Calculated properties

[WC] rhombohedral Na4PbCTe (R3m, #160): hole mass (harmonic mean over directions) = 0.723 m_e
[DFT-PBEsol] rhombohedral LuAl3O6 (R3, #146): hole mass (harmonic mean over directions) = 2.377 m_e
[DFT-PBEsol] orthorhombic Ta3VO10 (Amm2, #38) (remark: doubtful): hole mass (harmonic mean over directions) = 4.204 m_e
[revPBE] rhombohedral Li2TaNbO6 (R-3, #148), +1% strain along [11-20], no Poisson relaxation (remark: doubtful): hole mass (harmonic mean over directions) = 1.786 m_e
[DFT (r2SCAN)] tetragonal Cs3ZnBr5 (I4/mcm, #140), biaxially strained by -4.5% in the (001) plane, cell otherwise fixed (remark: doubtful): hole mass (harmonic mean over directions) = 1.786 m_e
[DFT-PBE] orthorhombic ordered Ge0.5Si0.5O2 (Imm2, #44), 7.5 GPa (remark: doubtful): hole mass (harmonic mean over directions) = 1.978 m_e
[DFT-PBE] monoclinic ordered Sc0.75In0.25N (C2/m, #12): hole mass (harmonic mean over directions) = 0.591 m_e
[DFT-PBE] cubic hafnium orthosilicate (HfSiO4) (F-43m, #216) (remark: doubtful): hole mass (harmonic mean over directions) = 1.986 m_e
[DFT (r2SCAN)] tetragonal Ca2ScNbO6 (P4/mmm, #123) (remark: doubtful): hole mass (harmonic mean over directions) = 1.380 m_e
[DFT-PBEsol] Ba2ZrTiO6 (Fm-3m) (remark: doubtful): hole mass (harmonic mean over directions) = 1.190 m_e
[DFT-PBEsol] tetragonal lithium zinc thiophosphate (LiZnPS4) (I-4, #82): hole mass (harmonic mean over directions) = 0.921 m_e
[DFT-PBE] LiCa4GaAs4 (Cm) (remark: doubtful: the gap is so narrow that the bands may be inverted): hole mass (harmonic mean over directions) = 0.265 m_e
[DFT-PBEsol] rhombohedral GaAlB2N4 (R3m, #160) (remark: doubtful): hole mass (harmonic mean over directions) = 0.856 m_e
[DFT-PBE] trigonal ordered In0.5Sc0.5N (P3m1, #156), +2% (0001) biaxial strain: hole mass (harmonic mean over directions) = 1.227 m_e
[GLLB-SC] tetragonal CdPbO2 (P4mm, #99) (remark: doubtful): hole mass (harmonic mean over directions) = 0.814 m_e
[DFT-PBEsol] trigonal MgCdZn8Se10 (P3m1, #156), +1.5% (10-10) biaxial strain: hole mass (harmonic mean over directions) = 0.405 m_e, energy relative to the unstrained cell = 3.237 meV/atom, mean in-plane stress, positive in tension = 1.549 GPa